DFT results

compound  system  theory  theoretical thin-slab band gap with surface states for the starting surface [eV]  theoretical E_gap (thin slab, incl. surface states, after reaction, any gas product removed) [eV]
α-cristobalite SiO2(101) at a hydroxyl coverage of 4.9 nm⁻² (one OH per silanol Si)  reaction O-SiH2(NEt2)* + N2H4 → O-SiH2(NHNH2)* + HNEt2 (co-reactant's ligand exchange; following O-H* + SiH2(NEt2)2 → O-SiH2(NEt2)* + HNEt2; the grafted Si is bonded to one O of the surface), in-plane supercell area of 1.63 nm²  r2SCAN+rVV10  5.19  6.10